| crystal | space group | system | functional | remark | result |
|---|---|---|---|---|---|
| Ag2Yb | No. 139 | (101) slab, top layer Ag, then Ag | r2SCAN | - | vacuum work function 4.09 eV |
| AlLaO3 | No. 167 | Si interstitial migration, rhombohedral, neutral charge state | r2SCAN | r2SCAN's barrier changed by -0.34 eV from the smaller supercell to the larger, so it may not be converged in the cell's size | migration barrier for 3D percolation 1.35 eV |
| FeB-type CuY | No. 62 | (001) slab, top layer CuY, then CuY | r2SCAN | - | direction-averaged surface stress (tensile positive) 1.3 N/m |
| BaAgSF | P4/nmm | neutral S vacancy, S-rich | r2SCAN | - | unrelaxed formation energy E_f 3.00 eV; change in total magnetization 0.0 μB |